We ran transition-state theory on rev-vdW-DF2//r²SCAN+rVV10 on the reaction [C6H6N]* + MoCl5 → Cl* + [C6H6N]MoCl4 at a full inhibitor layer of aniline (bound by aniline + OH* → C6H6N* + H2O; 2.7 per nm²) on a-TiO₂ with a surface OH coverage of 4.1 per nm² (1.46 nm² supercell, gas pressure 10 Pa) (remark: not checked against measurements; from a constrained structure, not a true saddle; one patch of a glass that a learned potential made; the products lie above the transition state; with estimated vibrations) and found that its log10 of the reaction probability per collision (400 °C) is 0.0.